First-principles data

Cs₂Sn₂Br₃Cl₂I (Amm2) | SevenNet-l3i5 (machine-learned potential) (remark: doubtful: the cell and its end members may not have kept one structure) | Cs₂Sn₂Cl₅I–Cs₂Sn₂Br₅I mixing energy (Amm2 endmembers as reference) 2.523 meV per atom